Simulation summary

When Rb2CeCl4F2 (C2/m) is calculated with r²SCAN+rVV10, the shortest Ce–F bond length is 2.09 Å, the shortest Ce–Cl bond length is 2.66 Å and the shortest Rb–F bond length is 2.82 Å. When CsK3Au2H6 (P-3m1, No. 164) is calculated with DFT (r2SCAN), the shortest Au–H bond length is 1.71 Å, the shortest K–H bond length is 2.62 Å and the shortest Cs–H bond length is 3.06 Å. When CsTl2SF (P2_1/m, No. 11) is calculated with r²SCAN+rVV10, the shortest Tl–F bond length is 2.34 Å, the shortest Cs–F bond length is 2.82 Å and the shortest Tl–S bond length is 2.87 Å. We ran DFT (r2SCAN) on LaGa3 (C2/m, No. 12) and found that its d_NN(Ga–Ga) is 2.48 Å and its shortest La–Ga bond length is 3.13 Å. We ran DFT (r2SCAN) on Sc4GaO (Cmcm, No. 63) and found that its shortest Sc–O bond length is 2.12 Å and its shortest Sc–Ga bond length is 3.02 Å. When V12Sn3As (Pmmm, No. 47) is calculated with DFT (r2SCAN), the d_NN(V–V) is 2.31 Å, the shortest V–As bond length is 2.62 Å and the shortest V–Sn bond length is 2.74 Å. We ran DFT (r2SCAN) on Sc2ZrPdCu2Al3 (Amm2, No. 38) and found that its shortest Cu–Al bond length is 2.50 Å, its shortest Pd–Al bond length is 2.59 Å, its shortest Sc–Pd bond length is 2.75 Å and its shortest Zr–Pd bond length is 2.81 Å. When Na2Ni7O14 (P-1, No. 2) is calculated with r²SCAN+U, the shortest Ni–O bond length is 1.84 Å and the shortest Na–O bond length is 2.39 Å.